Relaxed structures from a DFT study of Se on Si's site next to interstitial Cl in Si (Fd-3m)

They can include metastable forms and reference structures, such as a clean host or a free molecule. Learned potentials proposed many of the starting structures, and made any amorphous part.

A periodic cell (ClSeSi255, charge +1), relaxed in r2SCAN:
257
Lattice="-10.8885 10.8885 10.8885 10.8885 -10.8885 10.8885 10.8885 10.8885 -10.8885" pbc="T T T"
Si 9.514 9.536 -9.515
Si 10.895 8.223 -8.14
Si 9.537 6.82 -6.805
Si 9.474 12.275 -6.775
Si 12.026 9.61 -6.583
Si 10.892 5.452 -5.448
Si 8.156 8.164 -5.435
Si 8.127 13.632 -5.426
Si 10.709 10.946 -5.265
Si 9.53 4.088 -4.086
Si 14.972 4.097 -4.096
Si 6.798 6.798 -4.079
Si 12.249 6.82 -4.094
Si 6.788 12.237 -4.078
Si 9.422 9.514 -3.978
Si 5.448 2.706 -2.707
Si 10.897 2.733 -2.726
Si 16.334 2.731 -2.732
Si 2.723 5.435 -2.714
Si 8.165 5.44 -2.721
Si 13.611 5.457 -2.731
Si 5.437 8.163 -2.718
Si 10.879 8.164 -2.712
Si 8.099 10.891 -2.655
Si 5.432 13.591 -2.731
Si 4.122 17.54 -1.522
Si 14.974 1.368 -1.368
Si 1.362 4.072 -1.354
Si 6.8 4.08 -1.356
Si 12.254 4.092 -1.368
Si 4.079 6.802 -1.36
Si 9.522 6.798 -1.354
Si 12.246 9.521 -1.356
Si 4.074 12.242 -1.359
Si 6.827 14.929 -1.384
Si 6.763 9.519 -1.319
Si 9.522 12.237 -1.344
Si 2.729 18.865 -0.194
Si 0.01 0.003 0.041
Si 2.716 2.72 0.036
Si 8.151 2.706 -0.005
Si 13.611 2.726 -0.008
Si 5.442 5.447 0.001
Si 10.881 5.434 0
Si 2.718 8.166 -0.004
Si 8.162 8.163 0.006
Si 13.609 8.161 0
Si 5.42 10.889 0.024
Si 10.891 10.879 0.007
Si 2.717 13.606 -0.004
Si 8.175 13.591 0.011
Si 5.474 16.274 -0.03
Si 0.02 16.357 0.004
Si 14.976 -1.36 1.361
Si 6.792 1.339 1.387
Si 12.254 1.364 1.356
Si 17.689 1.363 1.356
Si 1.226 1.503 1.402
Si 4.077 4.099 1.367
Si 9.517 4.069 1.361
Si 14.969 4.084 1.355
Si 1.358 6.807 1.355
Si 6.804 6.802 1.365
Si 12.243 6.8 1.359
Si 4.074 9.522 1.37
Si 9.525 9.523 1.365
Si 1.358 12.248 1.358
Si 6.803 12.242 1.37
Si -1.348 14.985 1.36
Si 4.094 14.957 1.35
Si 1.39 17.725 1.387
Cl 3.245 -1.076 2.195
Si 10.897 -2.727 2.727
Si 8.189 -0.011 2.711
Si 13.609 -0.009 2.712
Si 19.04 0.009 2.732
Si 5.408 2.72 2.727
Si 10.887 2.718 2.717
Si 16.326 2.719 2.712
Si 8.158 5.435 2.721
Si 13.606 5.441 2.716
Si 2.714 5.455 2.73
Si 0.004 8.171 2.712
Si 5.448 8.166 2.726
Si 10.885 8.16 2.722
Si 2.727 10.892 2.717
Si 8.168 10.883 2.727
Si 0.003 13.616 2.717
Si 5.448 13.606 2.727
Si -2.713 16.345 2.721
Si 2.732 16.32 2.711
Si -0.11 2.827 2.765
Si 2.258 0.43 3.185
Si 6.787 -1.341 4.048
Si 4.056 -4.052 4.053
Si 14.973 -4.089 4.089
Si 12.253 -1.363 4.086
Si 17.688 -1.367 4.086
Si 14.972 1.341 4.062
Si 9.531 1.36 4.083
Si 1.339 4.123 4.105
Si 6.798 4.072 4.082
Si 12.247 4.08 4.077
Si 17.676 4.089 4.071
Si -1.362 6.816 4.068
Si 4.089 6.807 4.086
Si 9.521 6.799 4.079
Si 14.964 6.806 4.073
Si 1.379 9.526 4.065
Si 6.811 9.525 4.09
Si 12.247 9.525 4.08
Si 4.086 12.248 4.086
Si 9.529 12.245 4.086
Si -1.357 12.254 4.077
Si -4.077 14.981 4.078
Si 1.362 14.974 4.082
Si 6.808 14.964 4.088
Si 4.042 1.502 4.217
Si 5.44 -5.42 5.424
Si 2.696 -2.666 5.437
Si 8.147 -2.726 5.423
Si 13.611 -2.728 5.447
Si 5.403 0.003 5.434
Si 10.886 -0.005 5.443
Si 16.325 -0.009 5.441
Si 8.162 2.716 5.44
Si 13.603 2.686 5.408
Si 5.444 5.445 5.449
Si 10.88 5.44 5.436
Si 16.321 5.438 5.424
Si -2.71 8.175 5.421
Si 2.732 8.171 5.44
Si 13.605 8.162 5.435
Si 0.035 10.897 5.409
Si 5.45 10.889 5.447
Si 10.89 10.883 5.446
Si -2.719 13.622 5.435
Si 2.726 13.616 5.441
Si 10.896 -5.448 5.453
Si -0.015 5.473 5.459
Si 8.175 8.164 5.452
Si 8.167 13.605 5.452
Si -5.445 16.323 5.451
Si 2.679 2.827 5.553
Si 14.976 4.026 6.747
Si -1.302 9.521 6.746
Si 9.529 -6.808 6.808
Si 6.798 -4.077 6.8
Si 12.253 -4.089 6.811
Si 4.07 -1.352 6.818
Si 9.515 -1.364 6.791
Si 14.967 -1.366 6.807
Si 6.795 1.355 6.79
Si 12.246 1.357 6.803
Si -1.364 4.085 6.808
Si 9.524 4.081 6.803
Si -4.06 6.786 6.76
Si 1.375 6.816 6.806
Si 6.81 6.806 6.808
Si 12.246 6.798 6.793
Si 4.089 9.53 6.805
Si 9.541 9.524 6.817
Si 6.812 12.246 6.812
Si -4.075 12.255 6.791
Si 1.367 12.254 6.801
Si -6.805 14.958 6.815
Si 1.33 1.387 6.858
Si 4.086 4.142 6.869
Si 13.587 5.348 8.071
Si -5.411 8.143 8.103
Si -2.623 10.914 8.067
Si 8.164 -5.442 8.161
Si 5.441 -2.718 8.166
Si 10.88 -2.725 8.157
Si 2.711 0.009 8.181
Si 8.157 -0.002 8.156
Si 13.605 -0.005 8.164
Si -0.018 2.743 8.205
Si 5.446 2.722 8.168
Si 10.88 2.717 8.165
Si -2.718 5.442 8.161
Si 8.172 5.446 8.168
Si 2.721 5.482 8.206
Si 0.023 8.175 8.153
Si 5.448 8.169 8.167
Si 10.909 8.163 8.185
Si 2.729 10.894 8.162
Si 8.176 10.886 8.175
Si -3.93 9.507 9.374
Si 9.542 -9.534 9.538
Si 6.805 -6.804 9.521
Si 4.082 -4.082 9.524
Si 9.525 -4.083 9.522
Si 6.804 -1.359 9.524
Si 12.242 -1.363 9.521
Si 4.088 1.363 9.531
Si 9.52 1.357 9.52
Si 1.373 4.089 9.545
Si 6.811 4.084 9.527
Si 12.244 4.076 9.525
Si -1.316 6.786 9.504
Si 4.09 6.828 9.55
Si 9.532 6.811 9.534
Si -9.493 9.547 9.545
Si 1.371 9.534 9.525
Si 6.809 9.529 9.528
Si -6.832 12.227 9.54
Si -1.348 12.255 9.519
Si -5.259 10.914 10.703
Si 8.164 -8.166 10.886
Si 5.442 -5.443 10.884
Si 10.883 -5.444 10.888
Si 8.165 -2.719 10.884
Si 5.449 0.002 10.888
Si 10.885 0 10.882
Si 2.732 2.719 10.895
Si 8.176 2.731 10.887
Si 0.019 5.438 10.9
Si 5.448 5.445 10.89
Si -2.659 8.143 10.855
Si 2.724 8.178 10.899
Si 8.167 8.17 10.892
Si 0.01 10.894 10.881
Si 5.444 10.891 10.883
Se -5.912 8.696 11.357
Si 9.463 -6.746 12.246
Si 6.782 -4.06 12.242
Si 4.082 -1.36 12.245
Si 9.527 -1.359 12.243
Si 1.382 1.341 12.249
Si 6.812 1.368 12.246
Si -1.304 4.026 12.245
Si -3.923 6.652 12.21
Si 6.808 6.807 12.25
Si -1.338 9.517 12.236
Si 4.089 4.084 12.252
Si 1.371 6.806 12.257
Si 8.126 -5.406 13.611
Si 5.434 -2.711 13.608
Si 2.732 -0.009 13.612
Si 8.171 0.005 13.604
Si 0.036 2.686 13.618
Si 5.452 2.726 13.609
Si -2.627 5.348 13.633
Si 2.728 5.441 13.615
Si -5.251 7.977 13.603
Si 5.443 8.161 13.612
Si 6.808 -1.355 14.961
Si 4.088 1.364 14.967
Si 1.367 4.08 14.974
Si -1.35 6.798 14.974
Si 5.452 0.005 16.322
Si 2.727 2.718 16.334
Si 4.096 -1.372 17.67
Si 1.361 1.36 17.69
Si 2.733 -0.011 19.031
Si 0.004 2.716 19.058

A periodic cell (ClSeSi255, net moment 1 μB), relaxed in r2SCAN:
257
Lattice="-10.8885 10.8885 10.8885 10.8885 -10.8885 10.8885 10.8885 10.8885 -10.8885" pbc="T T T"
Si 9.527 9.55 -9.506
Si 10.881 8.171 -8.156
Si 8.163 10.9 -8.156
Si 9.523 6.804 -6.8
Si 6.806 9.526 -6.803
Si 12.245 9.526 -6.798
Si 8.168 13.601 -5.455
Si 10.881 5.44 -5.44
Si 8.165 8.165 -5.439
Si 13.6 8.158 -5.44
Si 5.448 10.885 -5.441
Si 9.523 4.082 -4.078
Si 14.967 4.077 -4.075
Si 6.808 6.8 -4.077
Si 12.242 6.801 -4.075
Si 4.089 9.526 -4.078
Si 9.529 9.523 -4.079
Si 6.812 12.243 -4.085
Si 4.128 14.994 -4.065
Si 5.439 2.725 -2.723
Si 10.886 2.721 -2.723
Si 16.327 2.72 -2.714
Si 8.166 5.438 -2.713
Si 13.607 5.441 -2.715
Si 5.449 8.161 -2.721
Si 10.886 8.161 -2.714
Si 8.171 10.885 -2.72
Si 5.464 13.601 -2.714
Si 2.726 16.338 -2.72
Si 2.812 10.873 -2.631
Si 1.361 4.09 -1.362
Si 12.243 4.077 -1.352
Si 4.084 6.803 -1.359
Si 1.362 9.525 -1.359
Si 6.81 9.525 -1.358
Si 6.817 14.955 -1.365
Si 4.081 17.692 -1.363
Si 14.963 1.362 -1.349
Si 6.808 4.075 -1.349
Si 9.528 6.798 -1.349
Si 4.141 12.254 -1.303
Si 1.382 14.993 -1.319
Si -0.006 0.011 0.005
Si 10.855 -0.007 0.007
Si 16.331 0.004 0.003
Si 2.72 2.727 0
Si 8.159 2.69 0.007
Si 13.593 2.721 0.019
Si 5.448 5.441 0.006
Si 10.887 5.428 0.019
Si 2.721 8.161 0.002
Si 8.169 8.166 0.003
Si 0.002 10.885 0.001
Si 5.48 10.882 0.036
Si 2.731 13.601 0.019
Si -0.01 16.343 0.02
Si 5.427 16.296 -0.019
Si 2.685 19.039 -0.019
Si 6.674 1.323 1.225
Si 14.975 -1.36 1.363
Si 12.235 1.337 1.384
Si 1.358 1.368 1.36
Si 17.696 1.366 1.36
Si 4.097 4.074 1.369
Si 9.503 4.07 1.383
Si 14.979 4.09 1.359
Si 1.367 6.8 1.364
Si 6.806 6.809 1.363
Si 12.256 6.813 1.359
Si -1.359 9.526 1.36
Si 4.084 9.524 1.365
Si 9.531 9.53 1.36
Si 1.358 12.241 1.366
Si 6.827 12.25 1.383
Si 4.078 14.955 1.374
Si 1.344 17.69 1.374
Si 7.696 -0.471 2.289
Si 10.851 -2.708 2.716
Si 16.331 -2.722 2.726
Si 2.71 -0.008 2.715
Si 13.627 0.007 2.729
Si 0 2.727 2.721
Si 5.457 2.686 2.717
Si 16.338 2.728 2.719
Si 11.083 2.917 2.677
Si -2.717 5.448 2.718
Si 2.73 5.438 2.723
Si 8.173 5.461 2.729
Si 13.704 5.538 2.706
Si 0.005 8.165 2.72
Si 5.444 8.165 2.726
Si 10.894 8.173 2.719
Si -2.717 10.894 2.718
Si 2.723 10.884 2.726
Si 8.177 10.886 2.733
Si -0.023 13.588 2.721
Si 5.448 13.604 2.733
Si -2.727 16.334 2.726
Si 2.656 16.267 2.721
Cl 8.701 0.518 3.78
Si 6.582 -1.583 4.008
Si 14.962 -4.072 4.087
Si 12.232 -1.328 4.066
Si -1.357 1.362 4.083
Si 4.075 1.351 4.075
Si 14.986 1.374 4.094
Si -4.075 4.085 4.078
Si 1.365 4.083 4.082
Si 6.838 4.066 4.066
Si 12.393 4.228 4.107
Si -1.355 6.806 4.081
Si 4.094 6.797 4.087
Si 9.54 6.821 4.094
Si -4.064 9.547 4.085
Si 1.365 9.522 4.086
Si 6.803 9.529 4.086
Si -1.37 12.241 4.088
Si 4.081 12.245 4.088
Si 1.319 14.93 4.092
Si 6.803 14.967 4.09
Si 3.979 17.59 4.098
Se 10.404 2.241 4.895
Si 10.885 -5.442 5.44
Si 16.327 -5.437 5.446
Si 8.14 -2.712 5.392
Si 13.591 -2.7 5.442
Si -0.001 0 5.449
Si 5.454 -0.026 5.392
Si 2.724 2.719 5.44
Si 0.005 5.443 5.441
Si 5.466 5.425 5.442
Si -5.421 5.458 5.438
Si -2.711 8.172 5.44
Si 2.729 8.161 5.446
Si 8.162 8.171 5.448
Si -5.439 10.9 5.44
Si 0.003 10.886 5.445
Si 5.442 10.888 5.45
Si 10.879 10.89 5.434
Si -2.725 13.614 5.445
Si 2.718 13.604 5.449
Si 5.436 16.323 5.449
Si 13.668 2.758 5.471
Si 10.924 5.502 5.471
Si 11.095 -0.014 5.642
Si 8.152 2.929 5.641
Si 9.527 -6.801 6.804
Si 14.969 -6.799 6.805
Si 6.807 -4.072 6.792
Si 12.242 -4.074 6.798
Si 4.094 -1.359 6.792
Si 9.506 -1.332 6.772
Si 6.834 1.339 6.772
Si 1.365 1.361 6.804
Si -1.353 4.061 6.783
Si 4.092 4.076 6.798
Si -4.069 6.806 6.796
Si 1.367 6.803 6.805
Si 6.804 6.812 6.811
Si 12.271 6.851 6.824
Si -1.355 9.526 6.805
Si 4.077 9.531 6.812
Si 9.52 9.535 6.804
Si 1.359 12.246 6.811
Si -4.085 12.257 6.805
Si 6.8 12.252 6.81
Si 12.402 1.401 6.952
Si 9.567 4.237 6.951
Si 10.88 -2.7 8.141
Si 5.466 2.714 8.14
Si -2.721 5.405 8.129
Si -5.458 8.154 8.14
Si 10.886 -8.161 8.166
Si 8.166 -5.436 8.157
Si 13.606 -5.436 8.162
Si 5.448 -2.718 8.159
Si 2.73 0 8.157
Si 8.173 0.007 8.17
Si 0.005 2.72 8.165
Si 10.921 2.756 8.218
Si 2.73 5.44 8.162
Si 0.002 8.162 8.166
Si 5.438 8.171 8.168
Si 10.878 8.187 8.175
Si -2.728 10.883 8.158
Si 2.715 10.888 8.175
Si 8.163 10.894 8.169
Si 8.151 5.534 8.257
Si 9.524 -9.521 9.527
Si 6.809 -6.799 9.52
Si 4.085 -4.081 9.524
Si 9.529 -4.071 9.516
Si 1.367 -1.357 9.52
Si 6.808 -1.358 9.523
Si -1.355 1.359 9.527
Si 4.095 1.363 9.515
Si 9.538 1.372 9.534
Si 1.367 4.083 9.526
Si 6.802 4.085 9.529
Si -1.356 6.742 9.469
Si 4.08 6.807 9.529
Si -4.104 9.507 9.491
Si 1.352 9.53 9.539
Si 6.802 9.533 9.53
Si 12.232 9.54 9.523
Si -1.367 12.244 9.518
Si -6.868 12.255 9.47
Si 9.531 6.863 9.585
Si -2.762 8.059 10.785
Si -5.55 10.85 10.787
Si 8.166 -8.159 10.886
Si 5.449 -5.443 10.881
Si 10.889 -5.436 10.882
Si 2.723 -2.716 10.881
Si 8.169 -2.719 10.883
Si 0.007 0 10.886
Si 5.447 0.003 10.883
Si -2.712 2.717 10.893
Si 2.73 2.723 10.881
Si 8.162 2.725 10.889
Si 0.004 5.443 10.888
Si 5.438 5.443 10.891
Si 2.718 8.171 10.895
Si 8.16 8.203 10.925
Si -1.401 9.394 12.111
Si 9.53 -6.8 12.244
Si 6.81 -4.079 12.245
Si 4.087 -1.356 12.245
Si 1.366 1.364 12.244
Si 6.803 1.364 12.249
Si -1.355 4.081 12.249
Si -4.113 6.755 12.225
Si -6.855 9.499 12.225
Si 4.077 4.09 12.253
Si 9.519 4.081 12.255
Si 1.351 6.82 12.258
Si 6.802 6.806 12.253
Si 5.479 -2.687 13.604
Si 2.726 0.006 13.606
Si 0.005 2.722 13.61
Si 5.442 2.728 13.609
Si -2.731 5.433 13.604
Si 2.715 5.453 13.612
Si -5.622 7.99 13.556
Si 4.142 -4.024 14.979
Si 1.363 -1.352 14.966
Si -1.361 1.365 14.972
Si 4.083 1.367 14.969
Si 1.36 4.088 14.97
Si 6.799 4.087 14.974
Si -1.372 6.797 14.963
Si 2.736 -2.698 16.327
Si -2.722 2.722 16.338
Si 2.721 2.727 16.33
Si 4.083 -1.346 17.684
Si 1.339 1.37 17.672
Si 2.683 0.002 19.018
